DFT results

With r2SCAN+rVV10, we obtain for Ba$_{3}$Cd$_{2}$O$_{3}$Se$_{2}$ (R3m, #160) a VB-edge O(p) orbital fraction of 70 %.

With r2SCAN meta-GGA, we obtain for Ba3ZnON2 (P4/mmm) a VB-edge O(p) orbital fraction of 0.0 %.

Calculations on TlInO$_{2}$Cl$_{2}$ (Pmm2, #25) with r2SCAN+rVV10 yield a VB-edge O(p) orbital fraction of 84 %.

Calculations on manganese dioxide (P2$_{1}$/c, #14) with r2SCAN meta-GGA yield a VB-edge O(p) orbital fraction of 71 %.

Calculations on SrSi2O2N2 (Cmc21) with r2SCAN meta-GGA yield a VB-edge O(p) orbital fraction of 22 %.

Calculations on lanthanum oxyselenide (P$\bar{3}$m1, #164) with r2SCAN+rVV10 yield a VB-edge O(p) orbital fraction of 8 %.

Calculations on Ba$_{3}$Cd$_{2}$O$_{3}$S$_{2}$ (R3m, #160) with r2SCAN meta-GGA yield a VB-edge O(p) orbital fraction of 77 %.

With r2SCAN+rVV10, we obtain for aluminium oxychloride (Pmmn, #59) a VB-edge O(p) orbital fraction of 4 %.

With r2SCAN meta-GGA, we obtain for Ba2Hg2O3I2 (P-1) a VB-edge O(p) orbital fraction of 46 %.

With r2SCAN meta-GGA, we obtain for Ba$_{2}$OS (R$\bar{3}$m, #166) a VB-edge O(p) orbital fraction of 25 %.

With r2SCAN meta-GGA, we obtain for ferric vanadate (P3$_{1}$21, #152) a VB-edge O(p) orbital fraction of 70 %.

Calculations on LaFeAsO (P4/nmm) with r2SCAN meta-GGA yield a VB-edge O(p) orbital fraction of 1 %.

With r2SCAN+rVV10, we obtain for Ba$_{2}$OI$_{2}$ (Ibam, #72) a VB-edge O(p) orbital fraction of 60 %.

With r2SCAN meta-GGA, we obtain for CsCuO (I4/mmm) a VB-edge O(p) orbital fraction of 48 % and a Cu d-orbital contribution to the top of the valence band of 48 %.

Calculations on La$_{2}$CdO$_{2}$Se$_{2}$ (P4$_{2}$/nmc, #137) with r2SCAN meta-GGA yield a VB-edge O(p) orbital fraction of 6 %.

With r2SCAN meta-GGA, we obtain for ferric arsenate (P3$_{1}$21, #152) a VB-edge O(p) orbital fraction of 71 %.

Calculations on Na$_{2}$FeO$_{3}$ (C2/m, #12) with r2SCAN meta-GGA yield a VB-edge O(p) orbital fraction of 66 %.

Calculations on AgPb4O4Cl (P4/n) with r2SCAN+rVV10 yield a VB-edge O(p) orbital fraction of 57 %.